Calculated properties

With LDA, we obtain for strontium carbonate (#160) (uniaxial strain ε = +0.75% along [0001]) an E(ε) − E(0) of 0.004 meV/atom and a uniaxial tensile stress (negative in compression) of 0.309 GPa.
With RPA@PBEsol, we obtain for IrNi (#221) (remark: doubtful: it includes the strain energy of another functional's geometry) a formation energy from the elements of 0.12 eV per atom.
With PBEsol, we obtain for ordered Fe<sub>2</sub>Sb<sub>0.25</sub>As<sub>0.75</sub> (#107) a density of electronic states g(E) within roughly 0.4 eV on either side of the Fermi level of 0.985 states/eV per atom, a spin polarisation near the Fermi level of -47.04 %, a G<sub>VRH</sub> of 32.63 GPa, a VRH-averaged elastic modulus E of 91.09 GPa, a highest Γ-point phonon frequency of the simulation cell of 312.7 cm-1 and a maximum site-projected spin moment of 2.468 μB.
With PBEsol, we obtain for titanium arsenide (#194) (uniaxial strain ε = +1.5% along [11-20]) an electron-phonon resistivity at 300 K of 34.0 μΩ-cm.
Calculations on La<sub>3</sub>Se<sub>2</sub>SF<sub>3</sub> (#155) (using the Y<sub>3</sub>Se<sub>2</sub>SF<sub>3</sub> cell parameters) with DSH+SOC yield a computed bandgap energy of 2.16 eV.
Calculations on SrGeSeO6 (P312) (on the lattice of SrGeTeO6) with G0W0+BSE yield a binding energy of the first direct exciton of 1.357 eV and a refractive index at 589 nm including excitonic effects of 1.886.
Calculations on ordered MgSe<sub>0.5</sub>Te<sub>0.5</sub> (#156) with r²SCAN (remark: without LO-TO splitting) yield a maximum zone-center phonon frequency (no LO-TO splitting) of 296 cm-1.
Calculations on TiPtS<sub>3</sub>Se (#156) ((0001) biaxial strain, ε = +0.8%) with HISS+SOC yield a computed bandgap energy of 0.73 eV.
Calculations on fluorite-type lead dioxide with PBEsol yield a density of electronic states g(E) within roughly 0.2 eV on either side of the Fermi level of 0.280 states/eV per atom, a mean magnitude of the group velocity on the Fermi surface of 2.144 10⁵ m/s and a ΔE (vs. Pnnm phase) of 81.86 meV/atom.
With PET-OMAD-S (machine-learned potential), we obtain for Sr6S5Te (C2/m) a cell volume per atom of 28.1 Å³/atom.
Calculations on TiMnRhSi (F-43m) with LDA yield a lowest zone-centre optic mode frequency (negative when imaginary) of 267.3 cm-1.
With r²SCAN, we obtain for Nb5Pt3 (Cmmm) a unit-cell edge length a of 7.001 Å, a b-axis length of 8.814 Å, a unit-cell parameter c of 4.358 Å, a theoretical density of 12.96 g/cc and a mean nearest-neighbour (NN) spacing of 2.741 Å.